{"formula": "orthorhombic Pb4 S1 Se2 Te1", "sg": "Pmmm, no. 47", "xc": "r²SCAN", "volume [Å³ per atom]": 29.9}
{"formula": "In3Al3P2As4", "sg": "Cm", "case": "+1.6% biaxial strain in the (010) plane", "xc": "PBEsol+D3", "mean electron mass [electron masses]": 0.07}
{"formula": "rhombohedral ordered In0.8Al0.2Sb", "sg": "R3m, no. 160", "xc": "r²SCAN", "density [g/cm³]": 5.344, "mean distance to the nearest neighbour [Å]": 2.785, "lattice constant a [Å]": 4.584, "lattice constant c [Å]": 56.10, "mean distance from the Sb site to its 4 nearest neighbours [Å]": 2.807}
{"formula": "TaMoS2Se2", "sg": "P3m1", "xc": "PBE+D3(BJ)", "density [g/cm³]": 7.179, "mean distance to the nearest neighbour [Å]": 2.477, "lattice constant a [Å]": 3.290, "lattice constant c [Å]": 12.31, "mean distance from the Ta site to its 6 nearest neighbours [Å]": 2.516}
{"formula": "hexagonal O3 Sn1 Sr1", "sg": "P6_3mc, no. 186", "xc": "PBEsol+D3(BJ)", "remark": "doubtful: it includes the strain energy of another functional's geometry", "energy of formation [eV per atom]": -2.15}
{"formula": "orthorhombic Nb1 O8 Ru1 W2", "sg": "Cmmm, no. 65", "case": "+4.5% [001] uniaxial strain, lateral dimensions fixed", "xc": "PET-OMAD-S (machine-learned potential)", "energy relative to the unstrained cell [meV/atom]": 24.63, "uniaxial stress, positive in tension [GPa]": 14.97}
{"formula": "TiGe", "sg": "R-3m", "xc": "PBE", "volume [Å³ per atom]": 16.4}
{"formula": "monoclinic Ge4 Ni1 Pt7 Si4", "sg": "Pm, no. 6", "case": "under biaxial strain of +1.5% in the (001) plane", "xc": "SevenNet-l3i5 (machine-learned potential)", "volume [Å³ per atom]": 15.9}
{"formula": "Cd2ZnS2Se", "sg": "P3m1", "case": "+1.2% uniaxial strain along [11-20]", "xc": "SevenNet-0 (machine-learned potential)", "volume [Å³ per atom]": 25.4}
{"formula": "orthorhombic O4 P1 V1", "sg": "Cmmm, no. 65", "xc": "r²SCAN", "net moment [μB per atom]": 0.00}
{"formula": "NiSnS2", "sg": "P-3m1", "xc": "LAK", "remark": "doubtful: it includes the strain energy of another functional's geometry", "energy of formation [eV per atom]": -0.09}
{"formula": "Ba4TeSe3", "sg": "Pm-3m", "xc": "MACE-MPA-0 (machine-learned potential)", "bulk modulus [GPa]": 35}